Calculations on SrSnS$_2$ [P4/mmm] with r2SCAN+rVV10 yield a Pugh's ratio B/G of 1.88, a longitudinal sound velocity of 4.76 km s⁻¹, a transverse speed of sound of 2.66 km s⁻¹, an average sound velocity of 2.96 km s⁻¹, a Debye temperature of 299 K and an amorphous limit of the lattice thermal conductivity of 0.64 W/m·K.
Calculations on Nd$_2$ZrSe$_5$ [Pnma] with r²SCAN yield a Pugh's ratio B/G of 1.95, a longitudinal sound velocity of 4.32 km s⁻¹, a transverse speed of sound of 2.38 km s⁻¹, an average sound velocity of 2.65 km s⁻¹, a Debye temperature of 271 K and an amorphous limit of the lattice thermal conductivity of 0.60 W/m·K.
Calculations on K$_5$Ti$_3$F$_{14}$ [P4/mnc] with r2SCAN+U yield a Pugh's ratio B/G of 1.82, a longitudinal sound velocity of 4.36 km s⁻¹, a transverse speed of sound of 2.46 km s⁻¹, an average sound velocity of 2.73 km s⁻¹, a Debye temperature of 324 K and an amorphous limit of the lattice thermal conductivity of 0.82 W/m·K.
With r2SCAN+rVV10, we obtain for BaSrCdBiAs [Cmc21] a Pugh's ratio B/G of 1.74, a longitudinal sound velocity of 3.26 km s⁻¹, a transverse speed of sound of 1.86 km s⁻¹, an average sound velocity of 2.07 km s⁻¹, a Debye temperature of 191 K and an amorphous limit of the lattice thermal conductivity of 0.37 W/m·K.
Calculations on AuInZrTe3 [P21/m] with r2SCAN+rVV10 yield a Pugh's ratio B/G of 2.59, a longitudinal sound velocity of 2.64 km s⁻¹, a transverse speed of sound of 1.33 km s⁻¹, an average sound velocity of 1.49 km s⁻¹, a Debye temperature of 145 K and an amorphous limit of the lattice thermal conductivity of 0.32 W/m·K.
With r²SCAN, we obtain for Pr2SiO4(CN2) [P-1] a Pugh's ratio B/G of 2.12, a longitudinal sound velocity of 5.70 km s⁻¹, a transverse speed of sound of 3.07 km s⁻¹, an average sound velocity of 3.43 km s⁻¹, a Debye temperature of 427 K and an amorphous limit of the lattice thermal conductivity of 1.2 W/m·K.
With r²SCAN, we obtain for Ca$_2$Au$_2$SbAs [P3m1] (remark: metallic, and in good metals electrons carry most of the heat) a Pugh's ratio B/G of 1.99, a longitudinal sound velocity of 3.54 km s⁻¹, a transverse speed of sound of 1.94 km s⁻¹, an average sound velocity of 2.16 km s⁻¹, a Debye temperature of 224 K and an amorphous limit of the lattice thermal conductivity of 0.50 W/m·K.
Calculations on VFeB3 [Cmcm] with r²SCAN (remark: metallic, and in good metals electrons carry most of the heat) yield a Pugh's ratio B/G of 1.25, a longitudinal sound velocity of 9.84 km s⁻¹, a transverse speed of sound of 6.13 km s⁻¹, an average sound velocity of 6.75 km s⁻¹, a Debye temperature of 1012 K and an amorphous limit of the lattice thermal conductivity of 3.1 W/m·K.
With r²SCAN, we obtain for CaMg$_3$Ag$_2$ [P6/mmm] (remark: metallic, and in good metals electrons carry most of the heat) a Pugh's ratio B/G of 1.90, a longitudinal sound velocity of 4.45 km s⁻¹, a transverse speed of sound of 2.48 km s⁻¹, an average sound velocity of 2.76 km s⁻¹, a Debye temperature of 289 K and an amorphous limit of the lattice thermal conductivity of 0.65 W/m·K.
Calculations on TiCu$_7$Al$_5$ [Imm2] with r²SCAN (remark: metallic, and in good metals electrons carry most of the heat) yield a Pugh's ratio B/G of 1.73, a longitudinal sound velocity of 6.40 km s⁻¹, a transverse speed of sound of 3.66 km s⁻¹, an average sound velocity of 4.07 km s⁻¹, a Debye temperature of 512 K and an amorphous limit of the lattice thermal conductivity of 1.4 W/m·K.
With r²SCAN, we obtain for Nb$_2$PdAu [P4/mmm] (remark: metallic, and in good metals electrons carry most of the heat) a Pugh's ratio B/G of 2.48, a longitudinal sound velocity of 5.02 km s⁻¹, a transverse speed of sound of 2.57 km s⁻¹, an average sound velocity of 2.88 km s⁻¹, a Debye temperature of 336 K and an amorphous limit of the lattice thermal conductivity of 0.87 W/m·K.
Calculations on La$_2$AuAl [P4/mmm] with r²SCAN (remark: metallic, and in good metals electrons carry most of the heat) yield a Pugh's ratio B/G of 2.45, a longitudinal sound velocity of 3.47 km s⁻¹, a transverse speed of sound of 1.79 km s⁻¹, an average sound velocity of 2.00 km s⁻¹, a Debye temperature of 198 K and an amorphous limit of the lattice thermal conductivity of 0.43 W/m·K.
Calculations on AgPdF$_4$ [C2/m] with r²SCAN yield a Pugh's ratio B/G of 5.61, a longitudinal sound velocity of 3.95 km s⁻¹, a transverse speed of sound of 1.50 km s⁻¹, an average sound velocity of 1.70 km s⁻¹, a Debye temperature of 207 K and an amorphous limit of the lattice thermal conductivity of 0.64 W/m·K.
Calculations on IrCuZn [C2/m] with r²SCAN (remark: metallic, and in good metals electrons carry most of the heat) yield a Pugh's ratio B/G of 3.06, a longitudinal sound velocity of 4.54 km s⁻¹, a transverse speed of sound of 2.17 km s⁻¹, an average sound velocity of 2.44 km s⁻¹, a Debye temperature of 308 K and an amorphous limit of the lattice thermal conductivity of 0.89 W/m·K.
Calculations on Mg$_2$RhTe [Cmcm] with r²SCAN (remark: metallic, and in good metals electrons carry most of the heat) yield a Pugh's ratio B/G of 1.73, a longitudinal sound velocity of 4.74 km s⁻¹, a transverse speed of sound of 2.71 km s⁻¹, an average sound velocity of 3.01 km s⁻¹, a Debye temperature of 323 K and an amorphous limit of the lattice thermal conductivity of 0.73 W/m·K.
Calculations on Bi$_2$FeInO$_6$ [R3] with r2SCAN+U yield a Pugh's ratio B/G of 2.79, a longitudinal sound velocity of 4.19 km s⁻¹, a transverse speed of sound of 2.07 km s⁻¹, an average sound velocity of 2.32 km s⁻¹, a Debye temperature of 290 K and an amorphous limit of the lattice thermal conductivity of 0.82 W/m·K.